Calculated properties

Ni$_{4}$GeSi$_{3}$ (space group #6) was studied in revTPSS (remark: doubtful: it includes the strain energy of another functional's geometry), where its energy of formation equals -0.51 eV/atom.

Within SCAN, the Ga$_{3}$AlP$_{3}$As(11$\bar{2}$0) surface (space group #160) (5.8 Å thick film) (remark: doubtful: it includes the strain energy of another functional's geometry) is found to have a surface energy of 0.95 J/m2.